DFT results

With r2SCAN+rVV10, we obtain for the etch step (*Ge)2(*GeH)GeH + HBr(g) → (*Ge)(*GeH)GeHBr + *GeH (HBr breaking the Ge-Ge back bond) on Ge(100)-(2×1), with one H on each dimer atom (1.28 nm² cell) a length of the newly formed Ge–Br bond in the product of 2.35 Å and a length of the newly formed Ge–H bond in the product of 1.53 Å.
Calculations on P21/c HfO2 with 6.25% of the cations replaced by Ba, charge-balanced by O vacancies at 3.12% site concentration (on a (111) polar-phase template at 0% epitaxial strain, in its own energetically favored orientation, one Hf30Ba2O62 quasirandom configuration) with HSE06 on r2SCAN+rVV10 geometries (remark: not checked against measurements; the monoclinic phase is strongly distorted) yield a highest occupied level relative to that of the polar Pca2_1 film, aligned at the anions of -0.08 eV and a ΔE_C relative to the polar Pca21 film (aligned at the anions) of -0.18 eV.
With r2SCAN+rVV10, we obtain for Au(100) + 3.0 Cl/nm² (adsorbed on the bare surface) (in-plane supercell area: 1.34 nm2) an initial mean Bader charge of surface Au later bonded to 1 added Cl of -0.05 e, a mean net atomic charge (Bader) after modification, surface Au with 1 added Cl neighbours of 0.13 e, a mean interatomic distance, prior to modification, along the Au–Au back bonds that stay intact, for surface Au binding 1 added Cl of 2.891 Å and a d_bb(Au–Au), mean over intact back bonds, after modification, surface Au bonded to 1 added Cl of 2.953 Å.
With r2SCAN, we obtain for iron at the titanium position (Fe_{Ti}) in anatase titanium(IV) oxide in No. 141 (total spin moment of 4 μB in the 0 charge state and 5 μB in the -1 charge state) (remark: the carrier changes its orbital on the way; such barriers missed their lab check, and real ones can be far lower) a classical electron capture barrier at charge 0 from the configuration coordinate diagram of 0.05 eV and a Marcus activation energy for electron capture by the defect in charge state 0 of 0.06 eV.
Calculations on Co(CH3CH(CH3)NCHCNCH(CH3)CH3)(iPr-dad) adsorbed on Co/Si-terminated CoSi2(110) (iPr-dad: 1,4-diisopropyl-1,4-diazabutadiene) with RPBE//rev-vdW-DF2 (remark: the same calculation in rev-vdW-DF2 missed its lab check) yield a formation energy referenced to solid Co and gas-phase CH4, NH3 and H2 of 19.58 eV.
Calculations on w-ZnO:Ca with Ca at 50% of cation sites (zero stress, single Zn24Ca24O48 SQS, monodomain state) with HSE06 (remark: not checked against measurements) yield a stiffness coefficient C11 of 141 GPa, a stiffness coefficient C12 of 95 GPa, a stiffness coefficient C13 of 82 GPa, a stiffness coefficient C33 of 81 GPa and a stiffness coefficient C44 of 46 GPa.
Calculations on the recoil ejection of WH from the surface of surface obtained by adding 7.1 H atoms per nm² to bare W(110) (WH with its shared ligands kicked outward normal to the surface, its W bonded to 10 surface W and 2 surface H atoms, its H atoms making 2 bonds to surface W, W 1.07 Å under the uppermost atom, 0.85 nm², 0 K) with r2SCAN (remark: this method missed its lab check on differences between elements' cohesive energies) yield an unrelaxed removal energy of neutral WH (all atoms fixed) of 10.54 eV.
Calculations on V(NH3)(OH)(H2O)4²⁺ (aq) (octahedral, spin multiplicity 3) with ωB97M-V/SMD//B3LYP-D4 with no outer waters yield a V–N(ammine) Wiberg bond order of 0.41, a WBI of the V–O(hydroxide) bond of 0.92, a minimum vanadium–water Wiberg bond index of 0.26 and a highest WBI among the V–H2O bonds of 0.31.
With ωB97M-V//ωB97X-D3(BJ), we obtain for the ligand-exchange reaction SiH(CH3)2(N(CH3)2) + BH3 → SiH2(CH3)(N(CH3)2) + BH2CH3 in the gas phase (remark: not checked against measurements) a ΔH‡(298 K) relative to separated reactants on the singlet surface of 32.4 kJ mol⁻¹.
Calculations on Ca-Hf co-doped wurtzite GaN with 8.33% Ca and 8.33% Hf on the cation sites ((0001) film, biaxial strain ε = 0%, one Ga40Ca4Hf4N48 quasirandom cell, lowest-lying unconstrained +P to −P path found, 48 f.u.) with PBEsol (remark: not checked against measurements) yield an energy barrier to polarisation reversal, ΔE_b of 87.7 meV per formula unit.
With HISS, we obtain for an N vacancy plus O close to the interface between Si3N4 and a polar face of GaN (d = 1.4 Å into GaN, interface 1: Ga-polar GaN(0001)/Si3N4) (remark: one site in one model; a lower state of another sort isn't counted; not checked against measurements) a binding energy E_b referenced to an isolated O atom, positive for a bound state, with the defect charge unchanged at -1 of 6.92 eV and an O removal energy referenced to the free atom at E_F = E_v + E_g of GaN (positive if bound) of 7.24 eV.
With HSE06, we obtain for the silicon-titanium pair (Si_{C}–Ti_{Si}) in 4H-carborundum (4H polytype, charge +1, spin 1/2, on the quasi-cubic site of C and the quasi-cubic site of Si, about C3v symmetry, nucleus: Ti with 4 C at 1.97 to 2.16 Å and 4 Si at 2.49 to 2.57 Å, part of the defect, 2.49 Å from the atom with the most spin) (remark: transition-metal guests' couplings missed their lab check; the orbital term is left out, and may be large) a dipolar hyperfine constant T for ⁴⁷Ti (A∥ = a_iso + 2T) of -6.44 MHz.